{"compound": "AlN(0001) surface with three F atoms per four surface Al atoms", "system": "surface Al atom (bonded to 3 N, and to Cl of the adsorbate; 1.8 Å below the adsorbate-free surface's top heavy atom; one of 2 alike) beside intact adsorbed BCl3, adsorption density 1.00 nm⁻²", "method": "r2SCAN on r2SCAN+rVV10 geometries", "remark": "the slab has an unscreened polarization field; a bond of the surface opens", "ground-state Bader charge of Al [e]": 2.39, "QTAIM charge of Al in the presence of the core hole, including the hole's charge [e]": 2.63, "initial-state ΔBE(Al 2p3/2) range across like atoms (max − min) [eV]": 0.08}
{"compound": "diamond-cubic germanium", "system": "Ir on a lattice site (Ir_Ge), energetically preferred configuration in each charge state", "method": "HSE06 hybrid DFT", "remark": "the spin is unsure", "defect relaxation volume in charge state -1 at E_F = E_VBM [Å³]": -3.7, "trace of the relaxation volume tensor for q = -1, E_F at the CBM [Å³]": -11.8, "(dE_f/dε_∥)_min over orientations, (001) biaxial strain, tension positive, q = -1, E_F = E_VBM [meV/%]": -50, "maximum dE_f/dε over defect orientations for biaxial tensile strain in the (001) plane, q = -1, E_F at the VBM [meV/%]": 58, "strain derivative of the defect formation energy for uniaxial stress along [110] (tensile strain positive), charge state -1, E_F at the VBM, minimum over defect orientations [meV/%]": -103, "maximum strain derivative of the defect formation energy over orientations, uniaxial tension along [110], charge state -1, Fermi level at the VBM [meV/%]": 55}
{"compound": "substitutional N on the Si site near the Si(001) surface covered with SiO₂", "system": "Si side of interface 2, 2.9 Å in, site bound to 4 Si", "method": "HSE06 hybrid DFT", "remark": "one site in one model", "total spin moment in charge state -1 [Bohr magnetons]": 0.00, "nearest-neighbor distance of the N atom, to Si, charge state -1 [Å]": 1.804, "IAO atomic charge of N for the defect in charge state -1 [e]": -0.98}
{"compound": "fluorinated wurtzite ZnO(10-10), with 11.9 F per nm²", "system": "C atom (in CH3; bonded to 3 H, and to Zn of the surface) of reacted InMe3 (split into C2H6In (on F and O) and CH3 (on Zn)), coverage 0.75 per nm²", "method": "HSE06 ΔSCF on r2SCAN+rVV10 geometries", "remark": "not checked against measurements; the surface is metastable, as it has a lower form; other products may be lower", "C 1s core-electron binding energy shift (ΔCEBE) from C attached to 3 H and one In in gaseous Me3In [eV]": 0.58}
{"compound": "excess chlorine atom in a-Ru₇₂B₂₈", "system": "in one cell, at the highest saddle of the easiest endless path, with nearby atoms B 1.82, Ru 2.24, Ru 2.25, Ru 2.30, Ru 2.51, Ru 2.76, Ru 2.79, Ru 2.87 Å away, without zero-point energy", "method": "RPBE on rescaled r2SCAN geometries", "remark": "not checked against measurements; for H in metallic glasses such barriers are mostly above the measured ones; a learned potential made the glass", "permeation activation energy (per atom, referenced to gas-phase Cl₂) [eV]": 4.66}
{"compound": "chd adsorbed on Ru(0001) precovered with 1.3 hfac per nm²", "system": "1.59 nm² cell, chd: 1,3-cyclohexadiene, hfac: hexafluoroacetylacetonate", "method": "rev-vdW-DF2", "net Bader charge of the adsorbate [e]": -0.14, "change in surface work function after adsorption [eV]": -0.48, "highest-frequency harmonic mode of the adsorbate [cm-1]": 3097}
{"compound": "amorphous oxide with a metal composition of In:Ga:Zn = 3:2:1", "system": "In atom (bonded to 5 O; to 6 O without the defect; 2.89 Å from the defect) at interstitial H (charge -1; as a hydroxyl; nearest metals Ga at 2.5 Å, Ga at 2.6 Å, Ga at 2.6 Å, In at 2.8 Å and In at 2.8 Å)", "method": "HSE06 on r2SCAN geometries", "remark": "such values missed their lab check, which had only other elements; a learned potential made the glass; it may ionize in a larger cell; metals trap two of the electrons, and in HSE06 such forms are almost never as stable as charge +1; includes a lasting rearrangement of the glass", "QCC C_Q for In-115 [MHz]": 184}
{"compound": "a-GaZnO (Ga:Zn = 1:2)", "system": "O atom (bonded to 1 Ga and 3 Zn; 3.54 Å from the defect) at interstitial H (charge -1; as a hydroxyl; nearest metals Zn at 2.3 Å, Zn at 2.4 Å, Zn at 2.6 Å, Zn at 2.7 Å and Ga at 3.0 Å)", "method": "r2SCAN meta-GGA", "remark": "not checked against measurements; a learned potential made the glass; metals trap two of the electrons, and in HSE06 such forms are almost never as stable as charge +1; includes a lasting rearrangement of the glass; without the cell's charged background, about 0.2 eV higher per unit of positive charge; with the core hole its sign may differ", "ΔE_B(O 1s, initial state) with respect to the pristine-film O average [eV]": 0.41, "initial-state O 1s core-level binding energy shift relative to the same atom in the defect-free structure [eV]": 0.13}